TiBr2I2 (Cmmm, #65)
functional: SCAN
remark: doubtful
CBM effective mass: 0.62 mₑ

Mg3Zn3S4Se2 (P3m1, #156)
functional: r2SCAN
CBM effective mass: 0.21 mₑ

BaCaCdP2 (Cmc21, #36), same cell size and shape as BaCaZnP2
functional: AM05
CBM effective mass: 0.36 mₑ

BaAg2SiTeS2Se (P1)
functional: EV93
CBM effective mass: 0.55 mₑ

C12H8AgN5O3 (C2), at 1.5 GPa
functional: LDA
CBM effective mass: 2.09 mₑ

Y4C3 (I-43d, #220)
functional: GLLB-SC
CBM effective mass: 0.29 mₑ

Ga2ScAlO6 (C2/m, #12), same cell size and shape as Lu2ScAlO6
functional: vdW-DF2
CBM effective mass: 0.28 mₑ

SiH4 (silane) (I-43m, #217), biaxially strained by -0.8% in the (111) plane
functional: r2SCAN+D3(BJ)
remark: doubtful
CBM effective mass: 0.87 mₑ

As2SO2 (C2), +4.5% biaxial strain in the (001) plane
functional: GLLB-SC
CBM effective mass: 1.00 mₑ

BeO (beryllium oxide) (P42/mnm, #136), uniaxially strained by -3% along [100]
functional: LDA (VWN)
CBM effective mass: 0.62 mₑ

C3H6N8 (P-1, #2), at a pressure of 3 GPa
functional: HSE06+D3(BJ)
CBM effective mass: 3.60 mₑ

KInS (Cmcm, #63)
functional: MVS
CBM effective mass: 0.20 mₑ

C24H20Si (P-421c, #114), biaxially strained by +1% in the (110) plane
functional: r2SCAN+D3(BJ)-ATM
CBM effective mass: 1.94 mₑ

AgAlGeS4 (I-4, #82), uniaxially strained by -2% along [001]
functional: PBEsol
CBM effective mass: 0.34 mₑ

SnS2O8 (C2/m, #12)
functional: r2SCAN
CBM effective mass: 0.76 mₑ

LaSH (P-6m2, #187), at a pressure of 3 GPa
functional: TASK
CBM effective mass: 0.43 mₑ